Simulation summary

When SiBiP (Pc, monoclinic) is calculated with r²SCAN+rVV10, the DOS at EF with SOC is 0.15 per eV per atom.

When Zn8Pt4Sr (I4/mmm, tetragonal) is calculated with r²SCAN, the DOS at EF with SOC is 0.36 per eV per atom.

When URh3B (Pm-3m) is calculated with r²SCAN, the DOS at EF with SOC is 0.81 per eV per atom.

We ran r²SCAN on CuPtPdTi (I-4m2, tetragonal) and found that its DOS at EF with SOC is 0.44 per eV per atom.

When CaAlIrO6 (P-31c) is calculated with r²SCAN, the DOS at EF with SOC is 0.30 per eV per atom and the cohesive energy including spin-orbit coupling is 5.20 eV atom⁻¹.

We ran r²SCAN on Ta8Ir (I4/mmm) and found that its DOS at EF with SOC is 0.88 per eV per atom and its cohesive energy including spin-orbit coupling is 7.61 eV atom⁻¹.

When PbHg4Li5 (P4/mmm, tetragonal) is calculated with r²SCAN, the DOS at EF with SOC is 0.28 per eV per atom.

We ran r²SCAN on SnGaNi (F-43m, cubic) and found that its DOS at EF with SOC is 0.32 per eV per atom.

We ran r²SCAN on SrNi3Sn2 (C2/m) and found that its DOS at EF with SOC is 0.61 per eV per atom.

When Zr5Sn2Ge2 (Cmce) is calculated with r²SCAN, the DOS at EF with SOC is 0.63 per eV per atom.

We ran r²SCAN on SnAu2Ca5 (I4/mcm, tetragonal) and found that its DOS at EF with SOC is 0.55 per eV per atom.

We ran r²SCAN on La2NiSn3 (Pmm2) and found that its DOS at EF with SOC is 0.44 per eV per atom.